{"formula": "gaseous As(NEt2)2(OH)⁻", "case": "doublet, anion of: bis(diethylamino)(hydroxy)arsine", "xc": "ωB97X-D3(BJ)", "remark": "the ion is at best metastable", "shortest central atom–ligand distance d(As–N) [Å]": 1.880, "largest As–N separation between centre and ligand [Å]": 2.035, "distance between As and O [Å]": 2.057, "θ(N–As–N) [degrees]": 87, "smallest nitrogen–arsenic–oxygen angle [degrees]": 87, "maximum N-As-O angle [degrees]": 165}